Calculated properties

According to BLYP, HfCuZn(10$\bar{1}$0) surface (space group P$\bar{6}$2m) (17.5-Å-thick slab) has a work function of 3.14 eV. According to DFT (r2SCAN), La$_{4}$RhIn(001) surface (space group C2/c) (5.6-Å-thick slab) has a work function of 2.57 eV. According to DFT (r2SCAN), PdGa$_{3}$(100) surface (space group Cmcm) (8.5-Å-thick slab) has a work function of 4.12 eV. According to DFT-PBEsol, TaCrGe(10$\bar{1}$0) surface (space group P$\bar{6}$2m) (17.4-Å-thick slab) has a work function of 4.55 eV.